First-principles data

We ran r²SCAN on the (001) surface of LaRh2Ga2 [P4/nmm] (ending in La over Rh) and found that its workfunction is 2.23 eV.
We ran r²SCAN on a (100)-oriented In₃Sn surface [P4/mmm] (top layer InSn, then 2 In) and found that its workfunction is 4.03 eV.
We ran r2SCAN+rVV10 on the (011) surface of La5AuSe4 [Immm] (ending in La over Se, La, Se, La, Se, La and Se) and found that its workfunction is 2.59 eV.
When the (110) surface of L12 Ni3Pd [Pm-3m] (ending in NiPd over 2 Ni) is calculated with r²SCAN, the workfunction is 4.36 eV.
When a (101̄0)-oriented BaAu₅ surface [P6/mmm] (top layer a half-occupied layer of BaAu, then Au) is calculated with r²SCAN, the workfunction is 3.04 eV.
We ran r2SCAN+rVV10 on the (110) surface of BaSrAs6 [Cm] (ending in Ba over As) and found that its workfunction is 2.73 eV.
We ran r²SCAN on a (011)-oriented La₄PtAu₃ surface [Pmm2] (top layer Au, then Au and La) and found that its workfunction is 3.74 eV.
When a (101̄0)-oriented LaNiZn surface [P6̄2m] (top layer Ni, then La) is calculated with r²SCAN, the workfunction is 3.20 eV.
When a (112̄0)-oriented Ca₃BiO₆ surface [R3̄] (top layer O, then Ca, O and Ca) is calculated with r²SCAN, the workfunction is 5.62 eV.
We ran r²SCAN on the (0001) surface of CaNi4B [P6/mmm] (ending in 3 Ni over CaB2) and found that its workfunction is 4.93 eV.
We ran r²SCAN on a (011̄2)-oriented Sr₃ZnRhO₆ surface [R3̄c] (top layer O, then Sr) and found that its workfunction is 4.67 eV.
We ran r²SCAN on a (0001)-oriented Fe₆Si surface [R3̄m] (top layer a half-occupied layer of Fe, then Si) and found that its workfunction is 4.12 eV.